Simulation summary

Crystal  Space group  Case  experiment  Method  Remark  Electron band mass [mₑ]
hexagonal Cl2Ni  P6_3mc, hexagonal  freestanding sheet, 2 monolayers  -  MS2  doubtful  1.39
monoclinic C7Ge  Cm, monoclinic  -  -  GFN1-xTB (tight binding)  -  0.72
triclinic Li2SSeSiTe2Zn  P1, triclinic  -  -  DFT-PBEsol  doubtful  0.28
monoclinic BiSbSnTe4  P2/m, monoclinic  -  -  rev-vdW-DF2  -  0.12
β-N4Si3  P6_3/m, hexagonal  -  N4Si3 (amorphous): electron mass 0.5 m_e (film, approximate value)  DFT-PBEsol  -  0.49
rhombohedral Ga4HgP4Se  R3m, rhombohedral  -  -  optB88-vdW  -  0.08
SrCaGe4O10  P1  -  -  DFT-PBEsol  -  0.33
Ga2SiS  I-42d  -  -  DFT-PBEsol  doubtful  0.10
Fr2VOF5  I4mm  -  -  DFT-PBEsol  -  7.85
hexagonal C3Ca3Se  P-6m2, hexagonal  -  -  DFT (LDA)  -  1.16
tetragonal C5Si2Sn  I-4, tetragonal  -  -  DFT-PBEsol  -  0.65
Sr3CaZr4O12  P-42m  -  -  TM  -  0.76